DFT results

At the r2SCAN+rVV10 level, Ir_6 cluster adsorbed on Ru(0001) (lowest flat-lying form) shows a closest Ir···Ir contact within the cluster of 2.59 Å, a minimum distance to surface Ru atoms of 2.50 Å, an overall charge state of the cluster from Bader charge analysis of -1.26 e, a net Hirshfeld spin moment of the cluster of 2.4 Bohr magnetons and a binding energy of the cluster to the surface, relative to the free cluster in the same frozen geometry (positive if bound) of 20.55 eV.

At the r2SCAN+rVV10 level, Al-substituted anatase TiO2 with 2 Al on the Ti sublattice and 1 vacancy on the O sublattice per 16 f.u. (lowest arrangement found, stress-free, space group P2/m) (remark: not checked against measurements; its symmetry isn't settled) shows an O contribution to the valence band maximum of 0.97 and a Ti-projected weight of the conduction band edge of 0.97.

According to rev-vdW-DF2//r2SCAN+rVV10, the reaction O-H* + WCl5 → O-WCl4* + HCl on amorphous Al2O3 with 7.2 OH per nm² (1.11 nm² cell) (remark: not checked against measurements; one patch of a glass that a learned potential made; the slab has a lower form) has an energy of the adsorbed products relative to the separated reactants of -1.89 eV, a ΔE, separated reactants → separated products of -1.47 eV and a by-product desorption energy of 0.42 eV.

According to transition-state theory on r2SCAN+rVV10, (cyclopentadienyl)trimethoxohafnium adsorbed on a full inhibitor layer of acetylacetone (enol) (bound by Hacac + NH2* → C5H7O2* + NH3; 3.4 per nm²), less one molecule per cell, on a-Si3N4 with 4.3 NH2/nm² and 4.3 NH/nm² (1.16 nm² cell, gas at 10 Pa) (remark: not checked against measurements; one patch of a glass that a learned potential made; the slab has a lower form; with estimated vibrations) has a log10 θ_mol,eq (fractional, non-reactive) at 250 °C of -10.9.

At the optB88-vdW//r2SCAN+rVV10 level, the reaction O-H* + HfCl4 → O-HfCl3* + HCl at a full inhibitor layer of butanethiol (bound by BuSH → C4H9S* + H*; 0.7 per nm²) on dried amorphous SiO2 surface exposing strained Si sites (free OH density 1.4 nm⁻²) (1.45 nm² cell) (remark: not checked against measurements; one patch of a glass that a learned potential made; the slab has a lower form) shows an apparent activation energy relative to the separated reactants of -0.33 eV, an activation energy E_a referenced to the adsorbed state of 0.72 eV, a transition-state destabilization by the inhibitor (positive if raised), inhibited minus uninhibited surface at their respective best sites of 0.10 eV, an energy of the adsorbed products relative to the separated reactants of -0.47 eV and a ΔE, separated reactants → separated products of -0.20 eV.

According to RPBE + transition-state theory with a kT/h prefactor, V_O near an interface of HfO2/SiO2/Si(001) (0.7 Å into the amorphous SiO2 from interface 1, the upper (001) face of Si against SiO2, total charge 0, reaction: Si-Si + HF → Si-F + H-Si) (remark: one path at one site in one model; an end point may not be fully relaxed; the reactants have a lower arrangement; not checked against measurements) has a log10 k_f (k_f in s⁻¹, ZPE-corrected) at 125 °C of 2.9 and a log10 k_f (k_f in s⁻¹, ZPE-corrected) at 400 °C of 7.2.

According to LAK on r2SCAN geometries, an O atom (neighbours Ga at 1.82 Å (which has 4 O), Zn at 1.91 Å (4 O), Zn at 2.01 Å (4 O); 3.04 Å from the defect) at an O vacancy holding one H (charge +1; as H on metal; the missing O was bonded to 1 Ga and 3 Zn; nearest metals Zn at 1.8 Å, Zn at 1.9 Å, Zn at 2.6 Å, Ga at 3.0 Å and In at 3.4 Å) in amorphous InGaZnO4 (remark: such values missed their lab check; a learned potential made the glass) has a C_Q (e²qQ/h) of ¹⁷O of 4.50 MHz and an asymmetry η_Q of the quadrupole coupling tensor of 0.80.

At the B3LYP-D4/C-PCM with no outer waters level, aqueous-phase [Ce(C6H4O2)(OH)(H2O)4] (distorted pentagonal bipyramidal, doublet, ligand bound by 2 phenolic O; ligand, in any protonation state: catecholate) shows a largest harmonic wavenumber of 3838 1/cm.

According to scalar-relativistic r2SCAN, an isolated pair of neutral Cu and Se atoms (lowest electronic state found, head-on collision, by centre-of-mass energy) (remark: not checked against measurements) has a minimum internuclear distance at a collision energy of 1000 eV of 0.574 Å and a minimum internuclear distance at a collision energy of 3000 eV of 0.3999 Å.

At the scalar-relativistic r2SCAN level, an isolated pair of neutral Ir and Bi atoms (lowest electronic state found, spin-unrestricted) (remark: spin-contaminated, so the true ground state's may differ) shows a twice the total spin projection (2S_z) at 0.5 Å of 0.00.

At the rev-vdW-DF2 level, the reaction Ru(dmbd)(CO)* → Ru(CO)* + dmbd* on Ru/Si-terminated CsCl-type RuSi(110) (dmbd: 2,3-dimethylbutadiene) (remark: this method puts whole depositions too far uphill) shows a surface reaction energy ΔE, each adsorbate in its own cell of 1.02 eV.

At the rev-vdW-DF2 level, an adlayer of atomic H on Co/Si-terminated CoSi2(110) (1.21 nm² cell) (remark: the surface itself rearranges; at best metastable in rev-vdW-DF2) shows a work function at a coverage of 23.9 per nm² of 4.41 eV and an average net Bader charge on each adsorbate at 23.9 nm^-2 of -0.42 e.

According to transition-state theory with Eckart tunneling on PW6B95-D3(BJ)//ωB97X-D3(BJ), the vapor-phase ligand metathesis of Si(CH3)4 with Si2H6 giving SiH(CH3)3 and CH3SiH2SiH3 (remark: not checked against measurements) has a base-10 logarithm of the limiting high-pressure rate constant k_∞ in cm³ molecule⁻¹ s⁻¹ at 100 °C of -54.0, a base-10 logarithm of the limiting high-pressure rate constant k_∞ in cm³ molecule⁻¹ s⁻¹ at 200 °C of -45.6, a base-10 logarithm of the limiting high-pressure rate constant k_∞ in cm³ molecule⁻¹ s⁻¹ at 300 °C of -40.1 and a base-10 logarithm of the limiting high-pressure rate constant k_∞ in cm³ molecule⁻¹ s⁻¹ at 400 °C of -36.3.

According to LAK, KAu3Sn3 in Pmmn (r2SCAN structure, axes a < b < c) has an areal ballistic conductance for transport normal to the (001) plane of 0.382 ×10¹⁵ S/m², an areal ballistic conductance for transport normal to the (100) plane of 0.406 ×10¹⁵ S/m², an areal ballistic conductance for transport normal to the (010) plane of 0.311 ×10¹⁵ S/m², an areal ballistic conductance for transport normal to the (110) plane of 0.384 ×10¹⁵ S/m², an areal ballistic conductance for transport normal to the (101) plane of 0.395 ×10¹⁵ S/m² and an areal ballistic conductance for transport normal to the (011) plane of 0.333 ×10¹⁵ S/m².

According to r2SCAN, an O atom (bonded to 2 In and 2 Zn at 1.98 to 2.18 Å) in amorphous In-Zn oxide (In:Zn = 1:3) (defect-free, quenched sample 2) (remark: such values missed their lab check; a learned potential made the glass) has a C_Q (e²qQ/h) of ¹⁷O of 3.23 MHz and an asymmetry η_Q of the quadrupole coupling tensor of 0.60.

At the HSE06 (relaxed in HSE06) level, an interstitial O2 molecule in amorphous In-Ga-Zn oxide (In:Ga:Zn = 1:1:2) (at a site beside a void where it rests at charge 0 as a triplet O2 molecule, with O bonded to no metal, and O bonded to no metal) (remark: a learned potential made the glass; not checked against measurements, and a related check on crystals missed; one site in one model) shows a correlation energy U of -0.11 eV.